{"formula": "a shorted capacitor of wurtzite Al0.67Sc0.33N (0001) between Ru(0001) electrodes", "case": "8 cation planes thick, ordered alloy with zigzag chains of the rarer cation, hcp Ru strained to fit the film, abrupt single-domain model, with 1/3 N removed for each outermost cation at its top interface, polarized away from the top interface", "xc": "RPBE on r2SCAN+rVV10 geometries", "remark": "not checked against measurements", "change in electron barrier height at the top interface relative to the stoichiometric interface [eV]": -0.10}
{"formula": "wurtzite AlN(0001) sandwiched between short-circuited Ru(0001) electrodes", "case": "8 cation planes thick, hcp Ru strained to fit the film, abrupt single-domain model, with 1 N added for each outermost cation at its top interface, polarized toward the top interface", "xc": "PBEsol on r2SCAN+rVV10 geometries", "remark": "not checked against measurements; sensitive to the k-mesh in the reference capacitor", "change in electron barrier height at the top interface relative to the stoichiometric interface [eV]": 0.01}